Calculated properties

Mo2VO6 (P4_2/mnm) by r2SCAN+U => maximum local magnetic moment 1.13 μB, energy change from FM to the most stable non-FM ordering 34.8 meV per magnetic atom
VNiF6 (R-3) by r2SCAN => maximum local magnetic moment 1.71 μB, net magnetization 0.00 T, energy change from FM to the most stable non-FM ordering -17 meV per magnetic atom
Y3Gd5O12 (C2) by r2SCAN (remark: the magnetic order is undecided) => maximum local magnetic moment 6.86 μB, net magnetization 0.00 T, energy change from FM to the most stable non-FM ordering -4 meV per magnetic atom
Fe5P4O16 (P-1) by r2SCAN+U (remark: the magnetic order is undecided) => maximum local magnetic moment 3.92 μB, net magnetization 0.08 T, energy change from FM to the most stable non-FM ordering -36 meV per magnetic atom
FeBi2Te4 (Pnma) by r2SCAN => maximum local magnetic moment 3.37 μB, net magnetization 0.00 T, energy change from FM to the most stable non-FM ordering -48 meV per magnetic atom
WZrO4 (P2/c) by r2SCAN+U => maximum local magnetic moment 0.94 μB, net magnetization 0.00 T, energy change from FM to the most stable non-FM ordering -1 meV per magnetic atom
barium chromate(V) (R-3m) by r2SCAN (remark: the magnetic order is undecided) => maximum local magnetic moment 0.74 μB, net magnetization 0.00 T
Nb2LiTe4 (P3m1) by r2SCAN+rVV10 (remark: the magnetic order is undecided) => maximum local magnetic moment 0.32 μB, net magnetization 0.02 T, absolute spin polarisation at the Fermi level 28 %, energy change from FM to the most stable non-FM ordering 1 meV per magnetic atom